Computed values

[DFT-HSE06] stibnite (Sb2S3), Cu at an interstitial site (Cu_i): closest copper–sulfur distance, charge state +3 = 2.26 Å, closest copper–sulfur distance, charge state +1 = 2.25 Å, closest copper–sulfur distance, charge state -1 = 2.20 Å, closest copper–sulfur distance, charge state -3 = 2.25 Å